First-principles data

Formula, Space group, Functional, Remark, Result
NbIr2, "I41/amd, #141", r2SCAN, -, shear modulus of elasticity 147 GPa; Young's modulus (Y) 381 GPa
Ga2V3O8, "Cmce, #64", r2SCAN, -, shear modulus of elasticity 72 GPa; Young's modulus (Y) 191 GPa
NiPt2Zn, "P4/mmm, #123", r2SCAN, -, bulk modulus K 213 GPa
Ni3ZnN, "Pm-3m, #221", r2SCAN, -, ρ 8.21 g/cm^3; energy relative to competing phases -8 meV per atom; atomisation energy per atom 4.22 eV per atom; N(E_F) 0.48 per eV per atom
Ce3HgO (2 2 1), "Pm-3m, #221", r2SCAN+rVV10, -, γ_surf 1.19 J/m²
Ag2MgGeO4, "I-4, #82", r2SCAN, -, r2SCAN-calculated ε_inf 4.13
Ti3MoIr2, Cmmm, r2SCAN, -, shear modulus of elasticity 107 GPa; Young's modulus (Y) 277 GPa
Mg15Hf48ZnN16, "Fmm2, #42", r2SCAN, -, cell volume per atom 17.6 A^3/atom
MnIr2 (3 1 0), "Cmcm, #63", r2SCAN, -, γ_surf 2.31 J/m²
AgCd2GaSe2S2, Cm, r2SCAN+rVV10, -, enthalpy of formation -0.59 eV per atom
Gd4N2Se3, "C2/m, #12", HSE06, -, calculated energy band gap 2.18 eV
MnNi2 (1 1 3), "P4/mmm, #123", r2SCAN, "on (113), C next to Mn, H to Mn and Ni", r²SCAN barrier height E_b for dissociative chemisorption of gaseous CH4 0.99 eV; r2SCAN E_act for CH4_ads dissociation 1.06 eV; transition-state (TS) energy for CH4 splitting at the r2SCAN level 0.99 eV